Computed values

| Formula | System | Method | Remark | Result |
|---|---|---|---|---|
| reaction of H3O⁺(aq) with the GeO2 model cluster Ge(OH)3-OGe(OH)3 that hydrolyzes the Ge–O bond | plus 6 explicit H2O, etchant conc. 1 M, proceeding associatively | PBE0-D3(BJ)/SMD//B3LYP-D4 | this method missed its lab check; probably too high, as the hydronium must stay beside the bond | Gibbs energy barrier at 25 °C (largest rise from the reactants or any minimum reached first) 41.9 kJ/mol; log10 of the Eyring rate per bond in s⁻¹ (25 °C, 1 mol/L of etchant) 5.5 |
| aqueous-phase rupture of the Si–N linkage in Si(CH3)3-NHSiH3, a cluster mimicking SiCN, by OH⁻ in the presence of N(CH3)4⁺ | explicit solvation by 3 extra waters, 1 molar etchant in preassociated form, associative channel | ωB97M-V/C-PCM//B3LYP-D4 | this method missed its lab check; ωB97M-V's Si-N barriers are far below those from measured etch rates | Gibbs energy barrier at 25 °C (largest rise from the reactants or any minimum reached first) 87.7 kJ/mol; log10 of the Eyring rate per bond in s⁻¹ (25 °C, 1 mol/L of preassociated etchant) -2.6 |
| the aqueous cleavage of the Si-N bond of Si(NH2)2F-NHSiH3 (a cluster model of silicon nitride) by HCl | 3 further explicit waters, etchant at 1 mol/L, its parts already together, an alternative to the lowest path found, associative path | DLPNO-CCSD(T)/CBS//B3LYP-D4 plus ωB97M-V/SMD solvation | this method missed its lab check; ωB97M-V's Si-N barriers are far below those from measured etch rates | Gibbs energy barrier at 25 °C (largest rise from the reactants or any minimum reached first) 77.3 kJ/mol |
| Si–C bond cleavage by aqueous HF2⁻ in the low-k organosilicate cluster model Si(OH)3-CH3 | adduct-free direct alternative to the lowest reaction path identified, at 1 M etchant with 2 more explicit waters | LC-ωPBE-D3(BJ)/SMD//B3LYP-D4 | this method missed its lab check | Gibbs energy barrier at 25 °C (largest rise from the reactants or any minimum reached first) 167.4 kJ/mol |
| aqueous cleavage of the Si-O bond of Si(CH3)(OH)2-OSiH3 (a cluster model of a low-k organosilicate) by H2O2 (keeping its O-O bond) | explicit solvation by 3 further H2O, 1 mol dm⁻³ etchant, associative mechanism as an alternative to the lowest route found | LC-ωPBE-D3(BJ)/SMD//B3LYP-D4 | this method missed its lab check | Gibbs energy barrier at 25 °C (largest rise from the reactants or any minimum reached first) 104.0 kJ/mol |
| the aqueous cleavage of the Si-Si bond of SiH3-SiH3 (a cluster model of silicon) by F⁻ | 4 further explicit waters, etchant at 1 mol/L, associative path | ωB97M-V/C-PCM//B3LYP-D4 | this method missed its lab check; rough, as its top isn't a saddle | Gibbs energy barrier at 25 °C (largest rise from the reactants or any minimum reached first) 81.4 kJ/mol; log10 of the Eyring rate per bond in s⁻¹ (25 °C, 1 mol/L of etchant) -1.5 |
| the aqueous cleavage of the Ge-O bond of GeF3-OSiH3 (a cluster model of SiGe's oxide) by acid hydrolysis with H3O⁺ | 3 further explicit waters, etchant at 1 mol/L, associative path | r2SCAN-D4/SMD//B3LYP-D4 | this method missed its lab check | Gibbs energy barrier at 25 °C (largest rise from the reactants or any minimum reached first) 51.0 kJ/mol; log10 of the Eyring rate per bond in s⁻¹ (25 °C, 1 mol/L of etchant) 3.9 |
| the aqueous cleavage of the Si-O bond of SiF3-OSiH3 (a cluster model of SiO2) by HF2⁻ | 2 further explicit waters, etchant at 1 mol/L, associative path | DLPNO-CCSD(T)/CBS//B3LYP-D4 plus ωB97M-V/SMD solvation | this method missed its lab check; rough, as its top isn't a saddle | Gibbs energy barrier at 25 °C (largest rise from the reactants or any minimum reached first) 29.2 kJ/mol; log10 of the Eyring rate per bond in s⁻¹ (25 °C, 1 mol/L of etchant) 7.7 |
| oxidative attack of H2O2 on the Ge–Se bond of the GeH2(OH)–SeGeH3 cluster model of GeSe in water | 3 further explicit waters, etchant at 1 mol/L, a second alternative to the lowest path found, multistep oxidation | ωB97M-V/SMD//B3LYP-D4 | this method missed its lab check; probably too high, as this functional overestimates saddles with a long O-O bond | Gibbs energy barrier at 25 °C (largest rise from the reactants or any minimum reached first) 149.6 kJ/mol |
| the aqueous cleavage of the Si-Si bond of SiH2(OH)-SiH3 (a cluster model of silicon) by acid hydrolysis with H3O⁺ | 3 further explicit waters, etchant at 1 mol/L, direct path with no adduct | PBE0-D3(BJ)/SMD//B3LYP-D4 | this method missed its lab check; probably too high, as the hydronium must stay beside the bond | Gibbs energy barrier at 25 °C (largest rise from the reactants or any minimum reached first) 150.7 kJ/mol; log10 of the Eyring rate per bond in s⁻¹ (25 °C, 1 mol/L of etchant) -13.6 |
| the aqueous cleavage of the Si-O bond of Si(OH)3-OPO(OH)2 (a cluster model of phosphosilicate glass) by water (helped by H3PO4) | 3 further explicit waters, etchant at 1 mol/L, associative path | r2SCAN-D4/SMD//B3LYP-D4 | this method missed its lab check | Gibbs energy barrier at 25 °C (largest rise from the reactants or any minimum reached first) 54.8 kJ/mol; log10 of the Eyring rate per bond in s⁻¹ (25 °C, 1 mol/L of etchant) 3.2 |
| aqueous cleavage of the Si-O bond of Si(CH=CH2)(CH3)2-OSiH3 (a cluster model of a silylated oxide or low-k film) by HF2⁻ | adduct-free direct alternative to the lowest reaction path identified, at 1 M etchant with 3 more explicit waters | r2SCAN-D4/SMD//B3LYP-D4 | this method missed its lab check | Gibbs energy barrier at 25 °C (largest rise from the reactants or any minimum reached first) 82.7 kJ/mol |
| wet-etch step in which F⁻(aq) cleaves the B-O bond of B(OH)2-OSi(OH)3 (model cluster for borosilicate glass) | plus 4 explicit H2O, etchant conc. 1 M, proceeding associatively | r2SCAN-D4/SMD//B3LYP-D4 | this method missed its lab check | Gibbs energy barrier at 25 °C (largest rise from the reactants or any minimum reached first) 58.7 kJ/mol; log10 of the Eyring rate per bond in s⁻¹ (25 °C, 1 mol/L of etchant) 2.5 |
| aqueous oxidation of the Si-Si bond of SiF3-SiH2PH2 (a cluster model of phosphorus-doped silicon) by H2O2 | multistep oxidation in 1 M etchant with 3 extra explicit solvent waters | ωB97M-V/C-PCM//B3LYP-D4 | this method missed its lab check | Gibbs energy barrier at 25 °C (largest rise from the reactants or any minimum reached first) 66.7 kJ/mol; log10 of the Eyring rate per bond in s⁻¹ (25 °C, 1 mol/L of etchant) 1.1 |
| aqueous oxidation of the Si-Si bond of Si(SiH3)2F-SiH3 (a silicon cluster model) by peracetic acid with HF | stepwise oxidation mechanism, with 3 additional explicit waters, etchant as a preformed complex at 1 M | ωB97M-V/C-PCM//B3LYP-D4 | this method missed its lab check | Gibbs energy barrier at 25 °C (largest rise from the reactants or any minimum reached first) 99.7 kJ/mol; log10 of the Eyring rate per bond in s⁻¹ (25 °C, 1 mol/L of preassociated etchant) -4.7 |
| HF/HCl attack on the Si–N bond of Si(OSiH3)2(NH2)–NHSiH3 (SiON cluster model) in water | explicit solvation by 3 extra waters, 1 molar etchant in preassociated form, associative channel | r2SCAN-D4/SMD//B3LYP-D4 | this method missed its lab check; probably overstates the barrier, as another protonated group would leave first; another path, with a much lower barrier, may be taken instead; ωB97M-V's Si-N barriers are far below those from measured etch rates | Gibbs energy barrier at 25 °C (largest rise from the reactants or any minimum reached first) 30.4 kJ/mol; log10 of the Eyring rate per bond in s⁻¹ (25 °C, 1 mol/L of preassociated etchant) 7.5 |
| aqueous oxidation of the Si-Si bond of SiH(NH2)2-SiH3 (a cluster model of silicon-rich nitride) by HO2⁻ | pathway other than the lowest located, oxidation via two or more elementary steps, 3 additional waters treated explicitly, 1 molar etchant | r2SCAN-D4/SMD//B3LYP-D4 | this method missed its lab check | Gibbs energy barrier at 25 °C (largest rise from the reactants or any minimum reached first) 23.4 kJ/mol |
| aqueous etch step in which water breaks the Si-H bond of SiGe (modeled as the cluster SiH(GeH3)(OH)-H) | pure water, 3 explicit water molecules added, direct adduct-free alternative to the lowest pathway identified | DLPNO-CCSD(T)/CBS//B3LYP-D4 plus ωB97M-V/SMD solvation | this method missed its lab check | Gibbs energy barrier at 25 °C (largest rise from the reactants or any minimum reached first) 120.5 kJ/mol |
| aqueous oxidation of the Si-Si bond of SiHF2-SiH3 (a silicon cluster model) by peracetic acid with HF | stepwise oxidation mechanism, with 3 additional explicit waters, etchant as a preformed complex at 1 M | LC-ωPBE-D3(BJ)/SMD//B3LYP-D4 | this method missed its lab check | Gibbs energy barrier at 25 °C (largest rise from the reactants or any minimum reached first) 70.9 kJ/mol; log10 of the Eyring rate per bond in s⁻¹ (25 °C, 1 mol/L of preassociated etchant) 0.4 |
| aqueous-phase rupture of the Ti–N linkage in TiF3-NH2, a molecular model of surface-oxidised titanium nitride, by water alone | model with 3 extra explicit waters, bond hydrolysis in pure water | ωB97M-V/C-PCM//B3LYP-D4 | this method missed its lab check; the metal has fewer neighbors than in many solids, so may react far more easily than its film; the metal may hold too few waters; ωB97M-V's barriers on metals are below measured ones | Gibbs energy barrier at 25 °C (largest rise from the reactants or any minimum reached first) 48.8 kJ/mol; log10 of the Eyring rate per bond in s⁻¹ (25 °C, in pure water) 4.2 |
| aqueous reaction of water with the SiGe model cluster SiH2(GeH3)-GeH3 that breaks the Si–Ge bond | 1 further explicit water, in pure water, an alternative to the lowest path found, direct path with no adduct | ωB97M-V/SMD//B3LYP-D4 | this method missed its lab check; ωB97M-V's barriers for Ge and SiGe are far above those from measured etch rates | Gibbs energy barrier at 25 °C (largest rise from the reactants or any minimum reached first) 148.3 kJ/mol |
| aqueous Ge–Si hydrolysis (cluster: GeH2(OH)-SiH3, model for: SiGe, reagent: H2O, assisting species: H3PO4) | adduct-free direct alternative to the lowest reaction path identified, at 1 M etchant with 3 more explicit waters | ωB97M-V/SMD//B3LYP-D4 | this method missed its lab check; ωB97M-V's barriers for Ge and SiGe are far above those from measured etch rates | Gibbs energy barrier at 25 °C (largest rise from the reactants or any minimum reached first) 181.1 kJ/mol |
| aqueous-phase HF attack cleaving the Ge–N linkage of the GeF3-NHGe(OH)3 cluster representing an oxidized germanium nitride surface | explicit solvation by 3 further H2O, 1 mol dm⁻³ etchant, associative mechanism as an alternative to the lowest route found | ωB97M-V/SMD//B3LYP-D4 | this method missed its lab check | Gibbs energy barrier at 25 °C (largest rise from the reactants or any minimum reached first) 57.0 kJ/mol |
| aqueous Si-O scission with HF2⁻ as the etching species (SiF3-OSi(OH)3 cluster for SiO2) | plus 4 explicit H2O, etchant conc. 1 M, proceeding associatively | r2SCAN-D4/SMD//B3LYP-D4 | this method missed its lab check | Gibbs energy barrier at 25 °C (largest rise from the reactants or any minimum reached first) 21.7 kJ/mol; log10 of the Eyring rate per bond in s⁻¹ (25 °C, 1 mol/L of etchant) 9.0 |
| Si–N bond cleavage in the silicon nitride cluster model Si(NHSiH3)F2-NHSiH3 by F⁻ with NH4⁺ in aqueous solution | 1 M pre-complexed etchant, +3 explicit H2O, associative route, alternative to the lowest route found | ωB97M-V/SMD//B3LYP-D4 | this method missed its lab check; ωB97M-V's Si-N barriers are far below those from measured etch rates | Gibbs energy barrier at 25 °C (largest rise from the reactants or any minimum reached first) 58.3 kJ/mol |
| In–As bond cleavage in InCl2(H2O)-AsH2 (a cluster model of InAs) by H3PO4 in aqueous solution | 3 additional explicit water molecules, 1 M etchant, pathway in which the metal first binds the incoming group | PBE0-D3(BJ)/SMD//B3LYP-D4 | this method missed its lab check; the metal has fewer neighbors than in many solids, so may react far more easily than its film; the metal may hold too few waters; ωB97M-V's barriers on metals are below measured ones | Gibbs energy barrier at 25 °C (largest rise from the reactants or any minimum reached first) 77.5 kJ/mol; log10 of the Eyring rate per bond in s⁻¹ (25 °C, 1 mol/L of etchant) -0.8 |
| aqueous cleavage of the Si-O bond of Si(OH)3-OB(OH)3⁻ (a cluster model of borosilicate glass) by OH⁻ with N(CH3)4⁺ | explicit solvation by 3 extra waters, 1 molar etchant in preassociated form, associative channel | r2SCAN-D4/SMD//B3LYP-D4 | this method missed its lab check | Gibbs energy barrier at 25 °C (largest rise from the reactants or any minimum reached first) 68.7 kJ/mol; log10 of the Eyring rate per bond in s⁻¹ (25 °C, 1 mol/L of preassociated etchant) 0.8 |
| wet-etch reaction in which aqueous F⁻ breaks the Si-Si bond of silicon modeled as a Si(SiH3)(OH)2-SiH3 cluster | plus 2 explicit H2O, etchant conc. 1 M, proceeding associatively | ωB97M-V/SMD//B3LYP-D4 | this method missed its lab check | Gibbs energy barrier at 25 °C (largest rise from the reactants or any minimum reached first) 28.5 kJ/mol; log10 of the Eyring rate per bond in s⁻¹ (25 °C, 1 mol/L of etchant) 7.8; log10 of the second-order Eyring rate constant per bond in L mol⁻¹ s⁻¹ (25 °C, dilute limit) 7.8 |
| the aqueous oxidation of the Si-H bond of Si(SiH3)3-H (a cluster model of silicon) by H2O2 | no further explicit waters, etchant at 1 mol/L, one-step oxidation | DLPNO-CCSD(T)/CBS//B3LYP-D4 plus ωB97M-V/SMD solvation | this method missed its lab check; a closed shell was kept, though an open one is lower; B3LYP-D4 and ωB97M-V disagree, so the saddle may be misplaced | Gibbs energy barrier at 25 °C (largest rise from the reactants or any minimum reached first) 136.0 kJ/mol; log10 of the Eyring rate per bond in s⁻¹ (25 °C, 1 mol/L of etchant) -11.0 |
| Si–O bond-breaking step in the wet etching of SiO2 (modeled by the Si(OSiH3)3-OSiH3 cluster) by aqueous HO2⁻ with retention of the etchant's O–O bond | plus 3 explicit H2O, etchant conc. 1 M, proceeding associatively | r2SCAN-D4/SMD//B3LYP-D4 | this method missed its lab check | Gibbs energy barrier at 25 °C (largest rise from the reactants or any minimum reached first) 52.2 kJ/mol; log10 of the Eyring rate per bond in s⁻¹ (25 °C, 1 mol/L of etchant) 3.7 |
| the aqueous cleavage of the Si-O bond of Si(OH)2-O in the ring Si(OH)2O(SiH2O)2 (a cluster model of strained SiO2) by OH⁻ with N(CH3)4⁺ | 3 further explicit waters, etchant at 1 mol/L, its parts already together, associative path | r2SCAN-D4/SMD//B3LYP-D4 | this method missed its lab check | Gibbs energy barrier at 25 °C (largest rise from the reactants or any minimum reached first) 54.0 kJ/mol; log10 of the Eyring rate per bond in s⁻¹ (25 °C, 1 mol/L of preassociated etchant) 3.3 |
| Si-C bond scission of SiF3-C2H5 by water in aqueous solution (cluster model of an as-made or plasma-exposed low-k film) | associative mechanism, in pure water, 3 extra water molecules treated explicitly | PBE0-D3(BJ)/SMD//B3LYP-D4 | this method missed its lab check | Gibbs energy barrier at 25 °C (largest rise from the reactants or any minimum reached first) 144.0 kJ/mol; log10 of the Eyring rate per bond in s⁻¹ (25 °C, in pure water) -12.4 |